Computed values

compound & case & method & ⟨q_Bader⟩ over 2 O atoms at 2.9 Å from the defect centre [e] & ⟨q_Bader⟩ over 2 La atoms at 3.1 Å from the defect centre [e] & ⟨q_Bader⟩ over 3 O atoms at 3.2 Å from the defect centre [e] & Bader partial charge q on one lanthanum atom lying 3.3 Å from the defect center [e] & ⟨q_Bader⟩ over 2 O atoms at 3.4 Å from the defect centre [e] & Bader partial charge q on one lanthanum atom lying 3.4 Å from the defect center [e] \\
\hline
hexagonal lanthanum oxide & oxygen–lanthanum divacancy (VO–VLa), charge state -1, at the O site coordinated by 4 La at 2.37–2.45 Å & r²SCAN & -1.42 & 2.06 & -1.34 & 2.05 & -1.39 & 2.10 \\